{"compound": "rutile titania", "space_group": "No. 136", "system": "Mo_{Ti}, charge +1, spin 1/2, about Cs symmetry, nucleus: Ti with 6 O at 1.94 to 2.01 Å, 3.6 Å from the atom with the most spin, mean of 2 alike", "method": "HSE06", "remark": "hardly checked against measurements for such a metal; its structure isn't quite that of the measured centre", "⁴⁷Ti isotropic hyperfine coupling constant [MHz]": -3.68, "A_dip(⁴⁷Ti) (A∥ = A_iso + 2A_dip) [MHz]": -0.49}